## BCl3 on O-precovered W(110) (half monolayer, threefold hollows, 2×1 periodicity), adsorbed as the whole molecule, 0.88 per square nanometre
r²SCAN+rVV10 results
remark: at best metastable, as a reacted form is lower in r2SCAN+rVV10
shortest Cl_ads–W_surf bond distance: 2.62 angstrom
shortest B_ads–O_surf bond distance: 1.44 angstrom
largest change in B–Cl bond distance upon adsorption: 0.222 angstrom

## SiCl4 adsorbed on bare WC(0001), ending in W, coverage 1.14 per nm², intact
r²SCAN+rVV10 results
remark: at best metastable, as a reacted form is lower in r2SCAN+rVV10
shortest Cl_ads–W_surf bond distance: 2.74 angstrom
largest change in Si–Cl bond distance upon adsorption: 0.024 angstrom